Task: estimate the r²SCAN result for an ordered alloy with selenium at a site fraction x = 1/16 on the silicon sublattice of Si in Fd$\bar{3}$m (charge-neutral Si$_{15}$Se cell with R3m symmetry, sheared on the (111) plane in the [11$\bar{2}$] direction, remaining stresses relaxed to zero) (remark: the structure may change to another form before the highest stress; the cell distorts with no load, and only one orientation of that was followed; a metastable form, as the cell has a lower one with no load).
Answer: relative volume change at 33.2% shear strain -3.8 %, relative volume change at 36.8% shear strain -4.7 %, relative volume change at 37.6% shear strain -5.4 %, relative volume change at 38.5% shear strain -5.8 %, relative volume change at 39.4% shear strain -6.1 % and relative volume change at 40.2% shear strain -6.4 %

Q: What does r²SCAN give for cubic Ba1 F2 in Fm$\bar{3}$m (fluorite structure, uniaxial tension along [100], all other stress components relaxed) (remark: past the first instability in r2SCAN)?
A: The volume change at 17.5% tensile strain is 6.7 %, the volume change at 20% tensile strain is 8.0 %, the volume change at 22.5% tensile strain is 9.5 %, the volume change at 25% tensile strain is 11.2 %, the volume change at 27.5% tensile strain is 13.0 % and the volume change at 30% tensile strain is 14.9 %.

Task: estimate the r²SCAN result for cubic B1 P1 in F$\bar{4}$3m (stretched along [111], otherwise unconstrained).
Answer: volume change at 15% tensile strain 13.7 % and volume change at 17.5% tensile strain 16.1 %

Q: What does r²SCAN give for orthorhombic Ge1 Ni1 in Pnma (MnP structure with b < a < c, under uniaxial tensile stress in the [010] direction)?
A: The volume change at 1% tensile strain is 0.3 %, the volume change at 2.5% tensile strain is 0.7 %, the volume change at 5% tensile strain is 1.3 %, the volume change at 7.5% tensile strain is 2.1 %, the volume change at 8.8% tensile strain is 2.5 % and the volume change at 10% tensile strain is 2.9 %.

Task: estimate the PBEsol result for cubic Ni in Fm$\bar{3}$m (under (111)[1$\bar{1}$0] shear, all other stress components relaxed).
Answer: relative volume change at 1.4% shear strain 0.0 %, relative volume change at 3.5% shear strain 0.1 %, relative volume change at 7% shear strain 0.2 %, relative volume change at 10.5% shear strain 0.3 %, relative volume change at 12.2% shear strain 0.5 % and relative volume change at 14% shear strain 0.6 %

Q: What does r²SCAN give for tetragonal Al3 Nb1 in I4/mmm (D022 lattice held at a constant hydrostatic pressure of 4 GPa and strained in tension along [100], other stresses relaxed, stress and strain counted from the state at pressure)?
A: The volume change at 1% tensile strain is 0.5 %, the volume change at 2.5% tensile strain is 1.3 %, the volume change at 5% tensile strain is 2.8 %, the volume change at 7.5% tensile strain is 4.3 %, the volume change at 10% tensile strain is 5.8 % and the volume change at 12.5% tensile strain is 7.2 %.

Q: What does r²SCAN give for orthorhombic O2 Zr1 in Pca2$_1$ (polar orthorhombic, axes b < c < a, uniaxial tension along [100], other stresses relaxed)?
A: The volume change at 5.6% tensile strain is 4.4 %, the volume change at 6.2% tensile strain is 7.8 % and the volume change at 7.5% tensile strain is 8.8 %.

Q: What does r²SCAN give for cubic Ga1 N1 in F$\bar{4}$3m (under (111)[11$\bar{2}$] shear, all other stress components relaxed)?
A: The relative volume change at 21% shear strain is -1.5 %, the relative volume change at 24.5% shear strain is -2.1 %, the relative volume change at 28% shear strain is -2.7 %, the relative volume change at 31.5% shear strain is -3.4 %, the relative volume change at 35% shear strain is -4.1 % and the relative volume change at 38.5% shear strain is -4.9 %.

Q: What does r²SCAN give for cubic Al3 Sc1 in Pm$\bar{3}$m (Cu₃Au-type, simple shear on the (001) plane in the [110] direction, other stress components relaxed)?
A: The relative volume change at 21% shear strain is 4.5 %.

Q: What does r²SCAN give for TiSi2 in Cmcm (C49 structure, axes a < c < b, in tension along [100], other stresses relaxed)?
A: The volume change at 1% tensile strain is 0.5 %, the volume change at 2.5% tensile strain is 1.2 %, the volume change at 5% tensile strain is 2.6 %, the volume change at 7.5% tensile strain is 3.8 %, the volume change at 10% tensile strain is 5.0 % and the volume change at 12.5% tensile strain is 6.0 %.

Task: estimate the r²SCAN result for an ordered alloy with tellurium at a site fraction x = 1/8 on the nitrogen sublattice of Al1 N1 in P6$_3$mc (wurtzite, charge-neutral Al$_8$N$_7$Te supercell, space group P3m1, uniaxial tension along [0001], other stress components relaxed).
Answer: volume change at 1% tensile strain 0.6 %, volume change at 2.5% tensile strain 1.7 %, volume change at 5% tensile strain 3.4 %, volume change at 6.2% tensile strain 4.3 %, volume change at 7.5% tensile strain 5.2 % and volume change at 8.8% tensile strain 6.2 %

Q: What does r²SCAN give for tetragonal O2 Ti1 in P4$_2$/mnm (rutile-type structure, shear on (001) along [010], other stresses relaxed) (remark: past the first instability in r2SCAN)?
A: The relative volume change at 24.5% shear strain is -1.6 %, the relative volume change at 28% shear strain is -2.3 %, the relative volume change at 31.5% shear strain is -3.7 % and the relative volume change at 33.2% shear strain is -5.1 %.

Task: estimate the r²SCAN result for cubic Al1 Co1 in Pm$\bar{3}$m (uniaxial tension along [111] superimposed on a constant hydrostatic pressure of 8 GPa, other stress components relaxed, stress and strain relative to the hydrostatic state) (remark: run without spin, though a magnetic state lies lower at the highest stress).
Answer: volume change at 1% tensile strain 0.6 %, volume change at 2.5% tensile strain 1.5 %, volume change at 5% tensile strain 3.1 %, volume change at 7.5% tensile strain 4.5 %, volume change at 10% tensile strain 5.9 % and volume change at 12.5% tensile strain 7.3 %

Task: estimate the r²SCAN result for CrSi2 in P6222 (C40 structure, in tension along [2-1-10], other stresses relaxed).
Answer: volume change at 1% tensile strain 0.7 %, volume change at 2.5% tensile strain 1.7 %, volume change at 5% tensile strain 3.5 %, volume change at 7.5% tensile strain 5.3 %, volume change at 10% tensile strain 7.2 % and volume change at 12.5% tensile strain 9.1 %

Task: estimate the r²SCAN result for cubic N1 Sc1 in Fm$\bar{3}$m (stretched along [110], otherwise unconstrained) (remark: past the first instability in r2SCAN).
Answer: volume change at 7.5% tensile strain 5.0 %, volume change at 10% tensile strain 6.7 %, volume change at 12.5% tensile strain 8.6 %, volume change at 15% tensile strain 10.5 %, volume change at 17.5% tensile strain 12.5 % and volume change at 20% tensile strain 14.7 %

Task: estimate the r²SCAN result for an ordered alloy with As on 1 of 16 Ge sites in Ge in Fd-3m (neutral Ge15As cell of symmetry F-43m, in tension along [111], other stresses relaxed).
Answer: volume change at 15% tensile strain 10.8 %, volume change at 17.5% tensile strain 12.8 %, volume change at 20% tensile strain 14.8 % and volume change at 22.5% tensile strain 17.8 %